Computed values

When Y2Ge (space group No. 189) is calculated with r²SCAN, the avg. Bader vol. (Y) is 20.1 Å3 and the avg. Bader vol. (Ge) is 37.4 Å3.

When Ti3PdAl2C (space group Fd-3m) is calculated with r²SCAN, the ε2 at 3 eV excluding the intraband (Drude) term is 13 and the ε2 at 5 eV excluding the intraband (Drude) term is 9.1.

When CuPdSe4 (space group No. 13) is calculated with r²SCAN, the mean Bader charge on copper atoms is 0.50 e, the mean Bader charge on palladium atoms is 0.22 e and the mean Bader charge on selenium atoms is -0.18 e.

We ran r²SCAN on Mg2Ga5Al (space group No. 55) and found that its formation energy per atom is -0.04 eV per atom.